{"formula": "α-Al2O3 (0001) (hydroxylated, bridging OH: 15.3 nm⁻²)", "case": "O atom (in CH3AlClO3; bonded to 2 O; accepting an H bond from O) of the adsorbed product of the step O-AlMeCl* + O3 → O-AlCl(OOOMe)* (earlier: AlMe2Cl monomer binds at O-H and loses Me as CH4), 0.73 nm⁻² coverage", "xc": "r2SCAN+rVV10", "remark": "the product may have lower forms", "O-O bond length (min) [Å]": 1.42, "longest O–O bond length [Å]": 1.47, "H···acceptor distance of the hydrogen bond accepted from O [Å]": 1.73, "z coordinate relative to the highest non-hydrogen atom of the slab without adsorbate [Å]": 2.5}